Formula, Case, Functional, Remark, Result
the aqueous cleavage of the Sn-O bond of Sn(OH)3-OSn(OH)3 (a cluster model of SnO2) by acetic acid, "3 further explicit waters, etchant at 1 mol/L, an alternative to the lowest path found, a path on which the metal first binds the new group", ωB97M-V/C-PCM//B3LYP-D4, "this method missed its lab check; the metal has fewer neighbors than in many solids, so may react far more easily than its film; the metal may hold too few waters; ωB97M-V's barriers on metals are below measured ones; forms with a further bridge, which can be much lower, were left out", "overall free-energy barrier ΔG‡ (25 °C, largest climb from the reactants or any earlier minimum) 68.5 kJ/mol"
the aqueous cleavage of the Hf-O bond of Hf(OH)F2-OHf(OH)3 (a cluster model of HfO2) by water, "3 further explicit waters, in pure water, hydrolysis", r2SCAN-D4/SMD//B3LYP-D4, "this method missed its lab check; the metal has fewer neighbors than in many solids, so may react far more easily than its film; the metal may hold too few waters; ωB97M-V's barriers on metals are below measured ones; forms with a further bridge, which can be much lower, were left out", "overall free-energy barrier ΔG‡ (25 °C, largest climb from the reactants or any earlier minimum) 55.6 kJ/mol; log10 of the reaction rate per bond in 1/s from the Eyring equation for pure water at 25 °C 3.0"